Computed values

According to DFT-r2SCAN, the (312) surface of ZnMg4S5 (space group I-4, #82) has a surface energy σ of 0.65 J/m². According to r²SCAN+rVV10, W2Y5O12 (space group C2/m, #12) has a crystallographic density Dx of 6.69 g cm⁻³, an E_hull (compound itself excluded from the hull) of 17 meV atom⁻¹ and a cohesive energy per atom of 7.25 eV per atom. According to r²SCAN+rVV10, InSn3Bi (space group P21/m) has a net magnetization of 0.00 μB/atom. According to a search for surface states (r²SCAN), beta-ZnP2 (space group P21/c) (remark: may differ on a face or cut of like energy) has a calculated intrusion of empty surface bands into the bulk gap of 0.00 eV, a calculated energy by which filled surface states extend into the bandgap of 0.00 eV and a calculated part of the energy gap Eg taken up by surface states of 0.00 eV. According to DFT-r2SCAN, the (110) surface of RhIn31Te16S32 (space group Cm, #8) (remark: may be polar) has a surface energy σ of 0.44 J/m². According to the study of doping limits (r²SCAN+rVV10, against HSE06's band edges), In4AsP3 (space group Amm2, #38) has an upper limit of the Fermi level under n-type doping, measured down from the CBM of -0.88 eV, a VBM-referenced Fermi energy at the hole-doping limit of -0.55 eV and a lower of the n-type and p-type doping limits of -0.88 eV. At the DFT-r2SCAN level, the (31-2) surface of ZrHf4N4 (space group C2/m, #12) (remark: on (31−2), with the saddle 0.14 eV below the gas) shows a ΔE‡_diss from H2(g) (r²SCAN) of 0 eV. At the DFT-r2SCAN level, the (10-12) surface of GaHf2N (space group P6_3/mmc, #194) shows a work function Φ of 3.58 eV. At the DFT-r2SCAN level, HfY4N4 (space group R-3m, #166) shows a rigidity modulus of 68 GPa and a Young's modulus E of 176 GPa. According to DFT-HSE06, GdInO3 (space group Pnma) has a calculated Eg (direct) of 4.23 eV. According to RPBE, the (11-3) surface of Ni3YSi2 (space group C2/m, #12) has a N adsorption energy (RPBE) of -0.21 eV. Experimentally, Ag2P3 (phase not stated) has a density of 4.63 g/cm³ (293 K). According to DFT-r2SCAN, Ag2P3 (space group C2/m, #12) has a crystallographic density Dx of 5.24 g cm⁻³, an E_hull (compound itself excluded from the hull) of 14 meV atom⁻¹ and a cohesive energy per atom of 3.21 eV per atom. According to DFT-r2SCAN, WSi15C16 (space group Cm) has an enthalpy of formation of -0.16 eV per atom. At the DFT-r2SCAN level, the (411) surface of Cu4Au5 (space group I4/mmm) shows a surface energy σ of 1.15 J/m². According to r²SCAN+rVV10, PtScLa (space group P4/nmm, #129) has a mean atomic volume of 24.6 Å3/atom. At the r²SCANh level, AgSr2O3 (space group Immm, #71) shows a net magnetization of 0.00 μB/atom.